Computed values

HSE run on Rb5AgAs2 [R-3m] finished: computed minimum direct band gap = 1.298 eV, mh* (harmonic average over directions) = 1.220 m_e